Simulation summary

rhombohedral BaTiO3 [R3m] was studied in r2SCAN meta-GGA, where its decomposition energy (negative if stable) equals -41 meV atom⁻¹.